Q: What does r²SCAN give for Fe2InGa3Se8 (C2) (no spin) (remark: doubtful: it includes the strain energy of another functional's geometry)?
A: The energy relative to the ferromagnetically initialized state is 2154 meV per Fe atom.

Q: What does LDA (VWN) give for FeB (Pnma, No. 62) (without spin polarization) (remark: doubtful: it includes the strain energy of another functional's geometry)?
A: The energy relative to the ferromagnetically initialized state is 55.51 meV per Fe atom.

Task: estimate the MS0 result for FeS6F2 (P-1, No. 2) (without spin polarization) (remark: doubtful: it includes the strain energy of another functional's geometry).
Answer: energy relative to the ferromagnetically initialized state 807.1 meV per Fe atom

Q: What does r2SCAN-L give for Fe2Pd6Au (Fmmm) (spins alternating (110) planes) (remark: doubtful: it includes the strain energy of another functional's geometry)?
A: The energy relative to the ferromagnetically initialized state is 100.3 meV per Fe atom.

Q: What does HSE give for Sc3FeS6 (R-3, No. 148) (spins antiparallel between neighbouring (0001) planes) (remark: doubtful: it includes the strain energy of another functional's geometry)?
A: The energy relative to the ferromagnetically initialized state is -12.03 meV per Fe atom.

Q: What does OFR2 give for Fe2Pt2Pd5 (C2/m, No. 12) (spins antiparallel between neighbouring (110) planes) (remark: doubtful: it includes the strain energy of another functional's geometry)?
A: The energy relative to the ferromagnetically initialized state is 122.0 meV per Fe atom.

Task: estimate the r2SCAN-L result for Ta2WFe (P4/mmm, No. 123) (spins antiparallel between neighbouring (100) planes) (remark: doubtful: it includes the strain energy of another functional's geometry).
Answer: energy relative to the ferromagnetically initialized state 62.23 meV per Fe atom

Q: What does SOGGA give for MgFeCl6 (R-3, No. 148) (without spin polarization) (remark: doubtful: it includes the strain energy of another functional's geometry)?
A: The energy relative to the ferromagnetically initialized state is 369.4 meV per Fe atom.

Task: estimate the optB86b-vdW result for Fe4GaAl5 (P4/mmm, No. 123) (without spin polarization) (remark: doubtful: it includes the strain energy of another functional's geometry).
Answer: energy relative to the ferromagnetically initialized state 17.09 meV per Fe atom

Q: What does r²SCAN give for Fe2Pd3Au (P4/mmm) (spins alternating (110) planes) (remark: doubtful: it includes the strain energy of another functional's geometry)?
A: The energy relative to the ferromagnetically initialized state is 193.1 meV per Fe atom.

Task: estimate the RPA@PBEsol result for Fe3N2 (I4/mmm, No. 139) (without spin polarization) (remark: doubtful: it includes the strain energy of another functional's geometry).
Answer: energy relative to the ferromagnetically initialized state 292.4 meV per Fe atom

Task: estimate the LDA result for FePtF6 (P-31c) (no spin) (remark: doubtful: it includes the strain energy of another functional's geometry).
Answer: energy relative to the ferromagnetically initialized state 664.2 meV per Fe atom